First-principles data

PBEsol+D3 run on rhombohedral Cs3Rb2CuSb2 in No. 166, neutral missing Sb atom, 32-atom simulation cell, with respect to the elemental phases (remark: doubtful: it includes the strain energy of another functional's geometry) finished: formation enthalpy = 4.13 eV
r2SCAN meta-GGA run on monoclinic ordered Sc0.2Al0.8N in No. 8, neutral interstitial H atom, 50-atom simulation cell, with respect to the elemental phases finished: formation enthalpy = 2.40 eV
SevenNet-l3i5+D3(BJ) (machine-learned potential) run on orthorhombic In5Ga2P2As5 in No. 44, neutral As on the In site (next to 3 As and 1 P), 28-atom simulation cell, with respect to the elemental phases finished: formation enthalpy = 1.15 eV
PET-OMat-S (machine-learned potential) run on La2Fe2GeSi in P4mm, neutral Ge vacancy, 24-atom cell, from the pure elements finished: formation enthalpy = 3.39 eV